Computed values

DFT-r2SCAN predicts that an O vacancy with added NH near the interface of amorphous SiO2 on amorphous InGaZnO4 (model 2) (2.3 Å into the amorphous InGaZnO4 from interface 1) (remark: one site in one model; a metastable level in HSE06; the glass itself may hold the carrier; the passivant doesn't stay bonded at the defect; includes a wider rearrangement of the stack; the same calculation in HSE06 missed its lab check) has a (+2/+1) charge transition level above the a-InGaZnO4 VBM of 1.10 eV and a (+1/0) charge transition level above the a-InGaZnO4 VBM of 0.19 eV. TASK gives an O vacancy with added H near the interface of amorphous Al2O3 on amorphous InGaZnO4 (2.0 Å into the amorphous Al2O3 from interface 2) (remark: one site in one model; the passivant doesn't stay bonded at the defect; a nearby site is lower; a lower state of another sort isn't counted; includes a wider rearrangement of the stack; the same calculation in HSE06 missed its lab check) a (+3/+1) charge transition level above the a-InGaZnO4 VBM of 2.14 eV.